First-principles data

The (110) surface of YMnAu4 (P4/mmm) (10.0 Å film) was studied in MACE-MPA-0 (machine-learned potential), where its γ_surf equals 0.68 J m-2.
Within DFT-r2SCAN, the (11-20) surface of La2Zr3Zn2 (R3m) (10.2 Å film) is found to have a γ_surf of 1.18 J m-2.
The (100) facet of tetragonal BaAg3Sn (I4mm, #107) (5.0 Å film) was studied in PET-MAD-S 1.6 (machine-learned potential), where its γ_surf equals 0.68 J m-2.
Within mBEEF, the (100) facet of tetragonal In2GaAsSb2 (I-4m2, #119) (6.6 Å film) (remark: doubtful: it includes the strain energy of another functional's geometry) is found to have a γ_surf of 0.51 J m-2.
The (010) surface of Mg6InBi5 (P-1) (19.6 Å film) was studied in DFT-HSE06 (remark: doubtful: it includes the strain energy of another functional's geometry), where its γ_surf equals 0.38 J m-2.
The (110) surface of SnSi3C2Ge2 (Fmm2) (9.8 Å film) was studied in DFT-HSE06 (remark: doubtful: it includes the strain energy of another functional's geometry), where its γ_surf equals 0.80 J m-2.
Within DFT-HSE06, the (10-10) facet of trigonal Mo2CoNi2Si4 (P-3m1, #164) (6.5 Å film) (remark: doubtful: it includes the strain energy of another functional's geometry) is found to have a γ_surf of 1.93 J m-2.
Within vdW-DF2, the (100) facet of tetragonal Ba2Cu3Se2O2 (I4/mmm, #139) (8.0 Å film) (remark: doubtful: it includes the strain energy of another functional's geometry) is found to have a γ_surf of 0.55 J m-2.